First-principles data

Q: What does r²SCAN+rVV10 give for the band of the bend of OH bonded to Si (mixed with the Si-O stretch of OH bonded to Si; motion of the slab's own bonds; 6 modes per cell) at the reacting site after the step O-SiMe3* + WF6 → O-WF5* + SiMe3F (earlier: SiMe3(NMe2) binds at O-H and loses NMe2 as HNMe2) on α-cristobalite SiO2(101) surface with 4.9 single silanol groups per nm² (1.6 nm² per periodic cell) (remark: such values missed their lab check in r2SCAN+rVV10; the product may have lower forms)?
A: The intensity-weighted average harmonic wavenumber is 881 cm-1 and the ω_harm (D in place of H) is 702 cm-1.